We ran r²SCAN on an O atom (neighbours Zn at 1.86 Å (which has 4 O), Zn at 1.95 Å (4 O), Zn at 1.99 Å (4 O), In at 2.45 Å (4 O); 3.61 Å from the defect) at an O vacancy with one H 2.1 Å away (charge -1; as H on metal; the missing O was bonded to 3 In; the metals nearest to the vacant site are In at 1.8 Å, In at 2.1 Å, In at 2.5 Å, In at 3.7 Å and In at 3.7 Å) in amorphous In-Ga-Zn-O (In:Ga:Zn = 3:1:2) (remark: such values missed their lab check; a learned potential made the glass; the structure isn't a minimum in HSE06; it may ionize in a larger cell; metals trap two of the electrons, and in HSE06 such forms are almost never as stable as charge +1) and found that its ¹⁷O C_Q is 1.69 MHz and its electric field gradient asymmetry parameter is 0.68.
When an O atom (bonded to 1 Ga and 2 Zn; 3.24 Å from the defect) at an O vacancy (charge +2; the missing O was bonded to 1 Ga and 2 Zn; nearest metals Zn at 2.0 Å, Zn at 2.7 Å, Ga at 2.7 Å, Zn at 2.8 Å and Zn at 3.0 Å) in amorphous GaZnO_x (Ga/Zn = 1/5) is calculated with LAK on r2SCAN geometries (remark: such values missed their lab check; a learned potential made the glass; includes a lasting rearrangement of the glass; the sign means little, as η is near 1), the ¹⁷O C_Q is -3.59 MHz.
We ran r²SCAN on an O atom (bonded to 3 Ga; 2.80 Å from the defect) at an O vacancy holding two H (charge 0; as two H on metals; the missing O was bonded to 3 Ga; nearest metals Ga at 1.8 Å, Ga at 2.1 Å, Ga at 2.2 Å, Ga at 3.1 Å and Zn at 3.4 Å) in amorphous GaZnO_x (Ga/Zn = 5/1) (remark: such values missed their lab check; a learned potential made the glass) and found that its ¹⁷O C_Q is 4.68 MHz and its electric field gradient asymmetry parameter is 0.69.
When an O atom (bonded to 1 In and 2 Zn at 1.84 to 2.13 Å) in amorphous In-Ga-Zn oxide (In:Ga:Zn = 1:3:6) (defect-free, quenched sample 8) is calculated with HSE06 on r2SCAN geometries (remark: such values missed their lab check; a learned potential made the glass), the ¹⁷O C_Q is 5.91 MHz.
We ran LAK on r2SCAN geometries on an O atom (bonded to 1 In and 2 Zn; 3.64 Å from the defect) at interstitial H (charge -1; as a hydroxyl; nearest metals Zn at 2.4 Å, In at 2.6 Å, Ga at 2.6 Å, In at 2.7 Å and In at 2.9 Å) in amorphous In-Ga-Zn oxide (In:Ga:Zn = 3:1:1) (remark: such values missed their lab check; a learned potential made the glass; metals trap two of the electrons, and in HSE06 such forms are almost never as stable as charge +1; includes a lasting rearrangement of the glass) and found that its ¹⁷O C_Q is 3.57 MHz.
When an O atom (bonded to 3 In and 1 Ga; 3.81 Å from the defect) at an O vacancy holding one H (charge +1; as H on metal; the missing O was bonded to 3 In; nearest metals In at 2.0 Å, In at 2.5 Å, In at 3.2 Å, In at 3.3 Å and Ga at 3.5 Å) in amorphous In-Ga-Zn oxide (In:Ga:Zn = 3:2:1) is calculated with LAK on r2SCAN geometries (remark: such values missed their lab check; a learned potential made the glass; the sign means little, as η is near 1), the ¹⁷O C_Q is -2.14 MHz.
When an O atom (neighbours Ga at 1.85 Å (which has 4 O), In at 2.06 Å (5 O), In at 2.14 Å (5 O); 2.33 Å from the defect) at an O vacancy (charge +2; the missing O was bonded to 2 In and 1 Ga; nearest metals In at 2.5 Å, Ga at 2.6 Å, In at 2.6 Å, In at 3.2 Å and In at 3.5 Å) in amorphous In-Ga-Zn-O (In:Ga:Zn = 4:1:1) is calculated with r²SCAN (remark: such values missed their lab check; a learned potential made the glass), the ¹⁷O C_Q is 5.56 MHz and the electric field gradient asymmetry parameter is 0.13.
We ran HSE06 on r2SCAN geometries on an O atom (bonded to 4 In; 2.34 Å from the defect) at interstitial H (charge +1; as a hydroxyl; nearest metals In at 2.5 Å, In at 2.6 Å, In at 2.6 Å, In at 3.0 Å and In at 3.4 Å) in In2O3 in the amorphous phase (remark: such values missed their lab check; a learned potential made the glass; the sign means little, as η is near 1) and found that its ¹⁷O C_Q is -1.30 MHz.
We ran LAK on r2SCAN geometries on an O atom (bonded to 1 Ga and 3 Zn; 2.90 Å from the defect) at interstitial H (charge -1; as H on metal; nearest metals Ga at 1.6 Å, Zn at 1.7 Å, Zn at 2.8 Å, Ga at 3.1 Å and Zn at 3.4 Å) in amorphous GaZnO_x (Ga/Zn = 1/2) (remark: such values missed their lab check; a learned potential made the glass; usually not the lowest form at this charge; includes a lasting rearrangement of the glass) and found that its ¹⁷O C_Q is -2.31 MHz.
When an O atom (bonded to 3 Ga at 1.86 to 1.96 Å) (the higher in coupling of 2 such) in amorphous In-Ga oxide (In:Ga = 1:5) (defect-free, quenched sample 7) is calculated with r²SCAN (remark: such values missed their lab check; a learned potential made the glass), the ¹⁷O C_Q is 6.30 MHz and the electric field gradient asymmetry parameter is 0.04.
We ran LAK on r2SCAN geometries on an O atom (bonded to 1 In, 1 Ga and 2 Zn; 3.28 Å from the defect) at an O vacancy with one H 2.7 Å away (charge -1; as H on metal; the missing O was bonded to 2 In and 1 Zn; the metals nearest to the vacant site are Zn at 1.7 Å, In at 1.7 Å, In at 2.3 Å, Zn at 3.2 Å and In at 3.3 Å) in amorphous InGaZnO4 of low density (5.53 g/cm³) (remark: such values missed their lab check; a learned potential made the glass; metals trap two of the electrons, and in HSE06 such forms are almost never as stable as charge +1) and found that its ¹⁷O C_Q is 2.09 MHz.
We ran r²SCAN on an O atom (bonded to 2 In, 1 Ga and 1 Zn; 3.18 Å from the defect) at an O vacancy holding one H (charge -1; as H on metal; the missing O was bonded to 1 Ga and 2 Zn; nearest metals Zn at 1.6 Å, Ga at 1.6 Å, Zn at 2.6 Å, Zn at 2.7 Å and Zn at 3.4 Å) in amorphous In-Ga-Zn-O (In:Ga:Zn = 2:1:1) (remark: such values missed their lab check; a learned potential made the glass; it may ionize in a larger cell; metals trap two of the electrons, and in HSE06 such forms are almost never as stable as charge +1) and found that its ¹⁷O C_Q is 2.63 MHz and its electric field gradient asymmetry parameter is 0.42.
We ran LAK on r2SCAN geometries on an O atom (bonded to 4 In; 3.37 Å from the defect) at an O vacancy holding one H (charge +1; as H on metal; the missing O was bonded to 3 In and 1 Ga; nearest metals In at 2.2 Å, In at 2.2 Å, In at 2.2 Å, Ga at 2.3 Å and Ga at 4.0 Å) in amorphous InGaO_x (In/Ga = 2/1) (remark: such values missed their lab check; a learned potential made the glass) and found that its ¹⁷O C_Q is -1.53 MHz.
When an O atom (bonded to 2 In and 1 Zn; to 2 In and 2 Zn without the defect; 3.45 Å from the defect) at two interstitial H from a split H2 (charge 0; as one H on metal and a hydroxyl; the metals nearest to either H are Zn at 1.7 Å, In at 2.1 Å, In at 2.6 Å, In at 2.8 Å and In at 2.9 Å) in amorphous InZnO_x (In/Zn = 2/1) is calculated with HSE06 on r2SCAN geometries (remark: such values missed their lab check; a learned potential made the glass), the ¹⁷O C_Q is 4.11 MHz.
We ran r²SCAN on an O atom (bonded to 3 In; 2.76 Å from the defect) at interstitial H (charge +1; as a hydroxyl; nearest metals In at 2.4 Å, In at 2.4 Å, In at 2.8 Å, In at 2.9 Å and In at 2.9 Å) in amorphous InGaO_x (In/Ga = 3/1) (remark: such values missed their lab check; a learned potential made the glass) and found that its ¹⁷O C_Q is 3.26 MHz and its electric field gradient asymmetry parameter is 0.61.
When an O atom (bonded to 3 Ga at 1.81 to 1.94 Å) in amorphous GaZnO_x (Ga/Zn = 2/1) (sample 4, generated by quenching, no defect introduced) is calculated with r²SCAN (remark: such values missed their lab check; a learned potential made the glass), the ¹⁷O C_Q is 5.77 MHz and the electric field gradient asymmetry parameter is 0.40.